Calculations on Cl substituting for O in KTaO3 [Pm-3m] (1 in 24) with vdW-DF2 yield a computed widest gap near the Fermi level of 2.409 eV and a computed gap between filled and empty levels of 0.000 eV. As measured, undoped KTaO3 (perovskite, Pm-3m) has a band gap of 3.5 eV.
With HSE06, we obtain for a magnesium-for-gallium substitution (Mg_Ga) in ScZnGaO4 [#74] (1 in 4) a computed widest gap near the Fermi level of 4.584 eV and a computed gap between filled and empty levels of 0.000 eV.